- Sr3Mg4Au4 in Immm, neutral Mg-on-Au antisite (8-fold site), 33-atom cell: DFT-r2SCAN density of states N(E) averaged over approximately E_F ± 0.4 eV 0.493 states/eV per atom
- full-Heusler Co2MnGe, Mo dopant on a Mn site (Mo_Mn), 1 in every 8 substituted: DFT-r2SCAN density of states N(E) averaged over approximately E_F ± 0.4 eV 0.320 states/eV per atom, spin polarisation in the vicinity of the Fermi level 81.11 %, total magnetic moment per cell 39 μ_B, largest local magnetic moment (spin contribution) 3.349 μ_B
- Sr2CuO2BrI in I4mm: DFT-PBEsol density of states N(E) averaged over approximately E_F ± 0.4 eV 0.192 states/eV per atom
- Al2AgBa in C2/m, No. 12: r²SCAN+SOC density of states N(E) averaged over approximately E_F ± 0.4 eV 0.648 states/eV per atom
- Co4IrTi in F-43m, No. 216: DFT-r2SCAN (remark: doubtful) density of states N(E) averaged over approximately E_F ± 0.4 eV 0.960 states/eV per atom, spin polarisation in the vicinity of the Fermi level -48.10 %, largest local magnetic moment (spin contribution) 1.891 μ_B
- ZrScSr2O6 in C2/m, No. 12: DFT-PBEsol density of states N(E) averaged over approximately E_F ± 0.4 eV 0.872 states/eV per atom
- Pt4TiSe5Te5 in P3m1, No. 156: DFT (LDA) density of states N(E) averaged over approximately E_F ± 0.4 eV 0.439 states/eV per atom, largest local magnetic moment (spin contribution) 0.003 μ_B
- AlZnFe2 in I-4m2, No. 119, Cd dopant on a Zn site (Cd_Zn), 1 in every 9 substituted: DFT-PBEsol density of states N(E) averaged over approximately E_F ± 0.4 eV 0.704 states/eV per atom, spin polarisation in the vicinity of the Fermi level -36.65 %, total magnetic moment per cell 37.56 μ_B, largest local magnetic moment (spin contribution) 2.208 μ_B
- Al5Cu3Ir2 in C2/m, No. 12, Ag dopant on a Cu site (Ag_Cu) (10-fold site), 1 in every 12 substituted: DFT-PBEsol density of states N(E) averaged over approximately E_F ± 0.4 eV 0.309 states/eV per atom
- CoNbP in Pnma, No. 62: HISS density of states N(E) averaged over approximately E_F ± 0.4 eV 0.454 states/eV per atom
- Al5Co4Si in P-1, No. 2, Mn dopant on a Co site (Mn_Co) (12-fold site), 1 in every 12 substituted: DFT-r2SCAN density of states N(E) averaged over approximately E_F ± 0.4 eV 0.498 states/eV per atom, spin polarisation in the vicinity of the Fermi level -1.05 %, total magnetic moment per cell 3.486 μ_B, largest local magnetic moment (spin contribution) 3.264 μ_B
- MoTiW2Si4 in Pmm2, No. 25: rMS-RPBEl density of states N(E) averaged over approximately E_F ± 0.4 eV 0.487 states/eV per atom
- Mn4FeGe3 in P-31m: DFT-HSE06 density of states N(E) averaged over approximately E_F ± 0.4 eV 0.292 states/eV per atom, spin polarisation in the vicinity of the Fermi level -21.39 %, largest local magnetic moment (spin contribution) 3.803 μ_B
- pyrite-type RuO2, Ca dopant on a Ru site (Ca_Ru), 1 in every 8 substituted: OFR2 density of states N(E) averaged over approximately E_F ± 0.4 eV 0.615 states/eV per atom
- Co2CaSiP in I4mm, No. 107: DFT (LDA) density of states N(E) averaged over approximately E_F ± 0.4 eV 0.643 states/eV per atom
- SrAuZn2Ga in I4mm, neutral Zn vacancy, 25-atom cell: DFT-PBEsol density of states N(E) averaged over approximately E_F ± 0.4 eV 0.476 states/eV per atom
- Y4AsP2Se in P2/m, No. 10: HISS density of states N(E) averaged over approximately E_F ± 0.4 eV 0.195 states/eV per atom
- Cu4RbSe3 in P4/mmm, No. 123: r²SCAN+SOC density of states N(E) averaged over approximately E_F ± 0.4 eV 0.495 states/eV per atom
- Bi3Ba5O in Fmmm, No. 69, neutral Bi-site vacancy (V_Bi) (site 3 of 3), 36-atom supercell: DFT-PBEsol density of states N(E) averaged over approximately E_F ± 0.4 eV 0.200 states/eV per atom
- MoTa in P4mm, No. 99, neutral Ta-site vacancy (V_Ta) (next to 8 Mo), 24-atom supercell: r²SCAN+SOC density of states N(E) averaged over approximately E_F ± 0.4 eV 0.809 states/eV per atom
- InPd3As in P1, No. 1, Ge dopant on an In site (Ge_In) (site 1 of 2), 1 in every 6 substituted: SOGGA density of states N(E) averaged over approximately E_F ± 0.4 eV 0.389 states/eV per atom
- Al3PtTi2 in Cmmm, No. 65, neutral Al-site vacancy (V_Al) (next to 4 Al, 4 Pt and 4 Ti), 36-atom supercell: DFT-r2SCAN density of states N(E) averaged over approximately E_F ± 0.4 eV 0.608 states/eV per atom
- ordered Sn0.75Ge0.25C in Cm, No. 8: DFT-r2SCAN density of states N(E) averaged over approximately E_F ± 0.4 eV 0.041 states/eV per atom, excess enthalpy over a mechanical mixture of Cmmm GeC and Cmmm SnC 25.73 meV atom⁻¹
- CuLa4O7 in C2/m, No. 12, Hf dopant on a La site (Hf_La) (8-fold site), 1 in every 12 substituted: DFT-PBEsol density of states N(E) averaged over approximately E_F ± 0.4 eV 0.096 states/eV per atom